Simulation summary

With B3LYP-D4/C-PCM, we obtain for the fourth TS on the aqueous pathway for HF2⁻-induced Si–N bond cleavage in the SiF3–NHCH3 cluster representing SiCN (3 further explicit waters, etchant at 1 mol/L, associative path; at this point: Si-N breaks) a length of the Si–N bond to the leaving group of 2.925 Å and a magnitude of the imaginary wavenumber of 101 cm⁻¹.

Calculations on the gas-phase ligand-exchange TS for SiHCl(CH3)2 + AlH3 → SiH2ClCH3 + AlH2(CH3) (reaction path with spin multiplicity 1) with ωB97X-D3(BJ) yield a magnitude of the imaginary wavenumber of 179 cm⁻¹, a Si–Al distance for the extra bond between the two reactants of 2.60 Å, a bond order (Mayer) of the additional Si···Al bonding interaction between the reactants of 0.32 and a Hirshfeld charge of the first reactant fragment of 0.02 e.

With binary-encounter-Bethe (BEB) theory on Hartree-Fock orbitals with an ωB97M-V threshold, we obtain for gaseous MnH(CO)3 (name: tricarbonylhydridomanganese) (remark: not checked against measurements; a ground state's spin is unsure) a σ_ion (total, electron impact, 8 eV) of 0.0837 Å², a σ_ion (total, electron impact, 10 eV) of 0.381 Å², a σ_ion (total, electron impact, 12 eV) of 0.762 Å² and a σ_ion (total, electron impact, 15 eV) of 1.43 Å².

With DFT-r2SCAN, we obtain for O on As's site next to interstitial H in zinc-blende AlAs [F-43m] (charge +2, Cs symmetry, local vibrational mode: the 7th highest of 7, in a phonon gap) (remark: its lab check passed, but had no case like this) a Δω_harm (¹⁶O → ¹⁸O at the defect O) of -1.7 cm⁻¹.

With ωB97M-V//r²SCAN+rVV10, we obtain for the reaction O-AlMe2* + N2O → O-AlMe(OMe)* + N2 (oxidant's insertion; following O-H* + AlMe3 → O-AlMe2* + CH4; the grafted Al is bonded to one O and one OH of the surface) on hydroxylated α-Al2O3(0001) with 15.3 bridging OH/nm² (in-plane supercell area 1.37 nm²) (remark: not checked against measurements) a transition-state energy relative to the adsorbed state of 1.95 eV, a relative energy of the transition state (zero = separated reactants) of 1.57 eV, an activation energy of the reverse reaction starting from the adsorbed products of 5.57 eV and an effective energy barrier including the desorption step (largest climb from any state to any later state) of 1.95 eV.

With HSE06 on r²SCAN geometries, we obtain for an O atom (bonded to 2 Ga and 1 Zn; 2.84 Å from the defect) at an O vacancy holding one H (charge +1; as H on metal; the missing O was bonded to 1 Ga and 2 Zn; nearest metals Ga at 1.7 Å, Zn at 2.0 Å, Zn at 2.2 Å, Zn at 2.9 Å and Zn at 3.8 Å) in amorphous GaZnO_x (Ga/Zn = 1/1) (remark: such values missed their lab check; a learned potential made the glass) a ¹⁷O quadrupolar coupling constant C_Q of 5.36 MHz.

With DFT-PBEsol, we obtain for C substituting for Si at the coincidence interface of tetragonal MoSi2(110) with N-terminated TiN(111) (one solute per 0.71 nm² of interface, lattice-matched at 4:9 surface cells with a 0.1° twist, mismatch strain of 0.9% and 0.6% taken up by TiN) (remark: the same calculation in r2SCAN missed its lab check; an idealized interface, with no sites tried inside the TiN; the fracture surfaces are metastable) a Rice-Wang change in work of separation per solute atom, solute on the TiN fracture surface (negative if embrittling) of -0.66 eV.

Calculations on Si diffusion in bulk Ru with DFT-r2SCAN (remark: this method missed its lab check) yield a diffusion activation energy Q, including any defect formation of 4.32 eV.

With LAK on r²SCAN geometries, we obtain for a Zn atom (bonded to 4 O; 3.93 Å from the defect) at interstitial H (charge -1; as a hydroxyl; nearest metals Zn at 2.6 Å, Zn at 2.7 Å, Zn at 2.9 Å, Ga at 3.0 Å and In at 3.2 Å) in a-InGaZnO (In:Ga:Zn = 1:3:6) (remark: such values missed their lab check; a learned potential made the glass; it may ionize in a larger cell; metals trap two of the electrons, and in HSE06 such forms are almost never as stable as charge +1) a ⁶⁷Zn quadrupole coupling constant (C_Q) of 29.7 MHz.

With DFT-HSE06, we obtain for phosphorus substituting for silicon (P_Si) in zircon-type ZrSiO4 (spin magnetic moments of 1 and 0 μB in charge states 0 and -1, respectively, metastable in charge state 0) (remark: one charge is never the lowest (negative U); it has rearranged away from the named sites; such values missed their lab check) an E_rel (q = 0, from the q = -1 geometry) of 2.83 eV and an E_rel (q = -1, from the q = 0 geometry) of 2.14 eV.

With transition-state theory on r²SCAN+rVV10, we obtain for an isolated Co adatom on Cu(110) under 1.5% biaxial tensile strain (remark: not checked against measurements; the adatom is metastable, as it's lower once it enters or rearranges the surface) an adatom hop rate per path along the easy diffusion direction at 25 °C of 3.7e+06 s⁻¹, an adatom hop rate per path along the easy diffusion direction at 100 °C of 5.5e+07 s⁻¹, an adatom hop rate per path along the easy diffusion direction at 250 °C of 1.2e+09 s⁻¹ and an adatom hop rate per path along the easy diffusion direction at 400 °C of 6.6e+09 s⁻¹.

Calculations on Mg interstitial at the perfect screw dislocation in silicon (Si) [Fd-3m] (Burgers vector 1/2⟨110⟩, line along ⟨110⟩, core structure: glide set, reconstructed with a double period, one defect per 15.4 Å of line) with DFT-r2SCAN (remark: this method missed its lab check; the clean core has a lower form, which was corrected for; an electronic state is unsure) yield a defect–dislocation binding energy at EF = EV + 0.21 eV, positive for attraction of 1.07 eV and a defect–dislocation binding energy at EF = EV + 0.57 eV, positive for attraction of 1.61 eV.